DFT results

amorphous InGaZnO4 (cooled at 3 K/ps), 96 O atoms, defect-free, quenched sample 6 by HSE06 on r2SCAN geometries (remark: such values missed their lab check; a learned potential made the glass) => mean abs(C_Q) of O-17 over all sites 3.79 MHz, mean absolute ¹⁷O C_Q of the 47 OM3 sites (M = metal) 4.95 MHz, mean absolute ¹⁷O C_Q of the 49 OM4 sites (M = metal) 2.68 MHz